Calculated properties

Q: What does the learned potential PET-MAD (on structures that it relaxed and DFT didn't) give for rhombohedral LaOF (ion: Cu, by: interstitial)?
A: The Cu interstitial migration energy E_m (machine learning interatomic potential) is 1.40 eV and the 3D migration barrier of interstitial Cu (machine-learning potential) is 1.96 eV.